Simulation summary

With one-shot HSE06 on r²SCAN+rVV10 orbitals and geometries, we obtain for a free-standing (-111) slab of monoclinic (P21/c) HfO2 with 6 cation layers (2 H2O adsorbed on each face and 2 Y for Hf with 1 V_O, all per 44 Å² cell, dopants in the first cation plane at a face) (remark: not checked against measurements; includes a lasting rearrangement of the host) a solution energy with chemical potentials set by bixbyite-type Y2O3 and m-HfO2 of -0.158 eV per Y.

With one-shot HSE06 on r²SCAN+rVV10 orbitals and geometries, we obtain for a free-standing (-111) slab of monoclinic (P21/c) ZrO2 with 6 cation layers (2 H2O adsorbed on each face and 2 Y for Zr with 1 V_O, all per 44 Å² cell, dopants in the first cation plane at a face) (remark: not checked against measurements) a solution energy with chemical potentials set by bixbyite-type Y2O3 and m-ZrO2 of -0.171 eV per Y.